DFT results

* CdZn3Se2Te2 (space group Pmm2): DFT-r2SCAN modulus of rigidity (Hill average) 23.36 GPa, VRH-averaged elastic modulus E 61.23 GPa, ν_VRH 0.311, speed of sound (longitudinal, polycrystalline) 3.905 km s⁻¹, S-wave velocity of the polycrystalline material 2.046 km s⁻¹
* tin selenide (SnSe) (space group P6_3mc): rev-vdW-DF2 modulus of rigidity (Hill average) 15.44 GPa, VRH-averaged elastic modulus E 39.03 GPa, stiffness matrix element C11 66.78 GPa, stiffness matrix element C12 29.87 GPa, stiffness matrix element C13 14.45 GPa, stiffness matrix element C33 27.98 GPa [experiment: SnSe (Pnma): shear modulus = 9.7 GPa (ultrasonic pulse echo); SnSe (α, Pnma): Young's modulus = 39 GPa]